Calculated properties

quadruple perovskite YMn₃Al₄O₁₂, Ni dopant on a Mn site, 1 out of 6 / DFT-HSE06 (remark: not the ground state; doubtful) / computed largest eigenvalue gap in the neighborhood of the Fermi level: 2.763 eV
Rh₂AgZn₃ in #123, (110) surface, slab thickness = 8.6 Å / r2SCAN+SOC / WF: 4.7 eV
Sr₄Li₄CuAg₃O₈ in #6 / DFT-PBEsol / electron band mass: 0.72 mₑ
Co₂Pt₂Ni₃ in #166, (112̄0) surface, slab thickness = 6.5 Å / DFT-r2SCAN / WF: 4.7 eV
Sc₆IrSb₂ in #157, neutral Sc-site vacancy (12-fold site), 27-atom cell, chemical potentials of the pure elements / rMS-RPBEl (remark: doubtful: it includes the strain energy of another functional's geometry) / E_form: 1.9 eV
In₆Al₇ in #166, Pb dopant on an In site (16-fold site), 1 out of 24 / SG4 (remark: doubtful) / density of electronic states g(E) within roughly 0.4 eV on either side of the Fermi level: 0.423 states/eV per atom
Zn₂Sn₂PSb₃ in #5, In dopant on a Sn site, 1 out of 8 / DFT (LDA) (remark: doubtful: it includes the strain energy of another functional's geometry) / substitution energy E_sub: 0.0 eV
PbCdSTe in #160 / DFT-PBEsol (remark: without LO-TO splitting) / highest optical phonon frequency at Γ: 179 cm⁻¹
GaAlNP in Cm, Te substituting for P (site 2 of 3), 1 in 9 / r2SCAN+D3(BJ)-ATM / substitution energy E_sub: 2.4 eV
SrPt₃Ga₂ in #191, neutral Ga on the Pt site, 36-atom cell, chemical potentials of the pure elements / DFT-r2SCAN / E_form: 1.6 eV
Cd₂HgS₂Te in #119, Bi dopant on a Te site, 1 out of 5 / DD-r2SCANH (remark: doubtful) / total spin moment m_s of the cell: 3 Bohr magnetons
Ba₃CaFe₂O₉ in #164, neutral Fe-site vacancy, supercell of 30 atoms / DFT-r2SCAN / largest on-site spin moment: 2.398 Bohr magnetons
Mo₂C in #166, (112̄0) surface, slab thickness = 8.9 Å / DFT (LDA) (remark: doubtful: it includes the strain energy of another functional's geometry) / γ_surf: 3.8 J/m²
Sn₂AsTe in #166, Se dopant on a Te site, 1 out of 7 / DFT-r2SCAN / substitution energy E_sub: -0.2 eV
Ca₃Pt₄Si₂ in #12, (010) surface, slab thickness = 8.5 Å / DFT-r2SCAN / WF: 3.6 eV
CoAuCuSn₃ in #164, (101̄0) surface, slab thickness = 3.5 Å / DFT-r2SCAN / γ_surf: 0.9 J/m²
ZrAlMoN₃ in #107 / DFT (LDA) / computed electronic band gap: 0.0 eV
Ti2Cr2C3 in R-3m / DFT-PBEsol / density of electronic states g(E) within roughly 0.2 eV on either side of the Fermi level: 0.742 states/eV per atom
Cd4Hg2S5Se in P3m1, neutral Cd vacancy (site 4 of 4), 36-atom cell / DFT-r2SCAN (remark: doubtful: the moment doesn't fit the electron count, so bands are partly filled on this k-mesh) / total spin moment m_s of the cell: 0.987 Bohr magnetons / largest on-site spin moment: 0.145 Bohr magnetons
Cd₅B₃O₉Cl in #8, neutral O-site vacancy (site 3 of 5), supercell of 36 atoms / DFT-HSE06 / computed largest eigenvalue gap in the neighborhood of the Fermi level: 2.512 eV / computed energy of the lowest unoccupied state relative to the highest occupied state: 2.512 eV
CsZnAs in #194, neutral Zn on the As site, 24-atom cell, chemical potentials of the pure elements / DFT-PBEsol / E_form: 2.4 eV
ZnV2O6 in Amm2, neutral O vacancy (2-fold site), 36-atom cell, from the pure elements / DFT-r2SCAN / E_form: 4.6 eV
PdAuAgCu in P4mm, (110) surface, 6.1 Å film / EAM (force field) / γ_surf: 1.3 J/m²
ZrCoSi in Pnma, (100) surface, 6.4 Å film / PET-OMat-S (machine-learned potential) / γ_surf: 2.1 J/m²